Calculated properties

ZrTiVN (P$\bar{6}$m2, no. 187) (biaxial ε$_{∥}$ = -3%, (0001) plane) was studied in WC, where its N(E) within ~0.2 eV of E$_{F}$ equals 1.059 states/eV per atom.
Within DFT-LDA, YSc$_{3}$InN$_{5}$ (Cm, no. 8) (uniaxially strained by +1.2% along [010]) is found to have a cell length a of 10.58 Å, a b-axis length of 3.268 Å, a c lattice constant of 7.882 Å, a density of 5.698 g cm⁻³, an average nearest-neighbor distance of 2.209 Å and a smallest first-neighbour distance of indium of 2.266 Å.